Simulation summary

[r2SCAN+rVV10] amorphous SiO2 with 4.1 OH per nm², band of the Si-O stretch of OH bonded to Si (mixed with the motion of the slab's own bonds; the lower in wavenumber of 2 such; 2 modes per cell) at the reacting site before the step O-H* + O-HfBr3* → (O)2HfBr2* + HBr (earlier: HfBr4 binds at O-H and loses Br as HBr), 1.5 nm² cell (remark: such values missed their lab check in r2SCAN+rVV10; one small patch, and a learned potential made the glass): lowest harmonic frequency in the band = 971 cm⁻¹, highest harmonic normal-mode frequency within the band = 1002 cm⁻¹, ω_harm for an E-field along the surface normal = 984 cm⁻¹, harmonic frequency ω as probed by a surface-parallel IR field = 971 cm⁻¹